Calculated properties

formula, case, method, remark, shift of the electron barrier (positive if the effective work function rises) [eV]
H_i in a supercell of a-Ta2O5 between TiN(001) electrode slabs with an added 5.2 O per nm², "electrode side of interface 1, 3.3 Å from the interface, 8.6×10¹³ /cm²", DFT-HSE06, one site in one model; only its sign was checked against measurements, 0.01
Ti vacancy in a stack of amorphous HfO2 and amorphous SiO2 between TiN(001) electrodes with 1.7 more O per nm², "4.2 Å inside the electrode from interface 1 (with the amorphous HfO2), at a site bonded to 6 N, 8.6×10¹³ per cm²", DFT-PBEsol, one site in one model; only its sign was checked against measurements, -0.02
substitutional F_N in the TiN(001)-electrode/a-HfO2/TiN(001)-electrode stack, "in the interfacial atomic layer of the electrode at interface 1, 5 Ti nearest neighbours, areal density 8.6×10¹³ cm⁻²", DFT-r2SCAN, one site in one model; only its sign was checked against measurements, -0.06
Hf-for-Al substitution in the Mo(110)/a-Al2O3/Mo(110) stack (excess O: 6.2 nm⁻²), "site 2.3 Å from the electrode's outer plane (interface 1), 5 O neighbours, 8.9×10¹³ /cm²", DFT-PBEsol, one site in one model; only its sign was checked against measurements, -0.05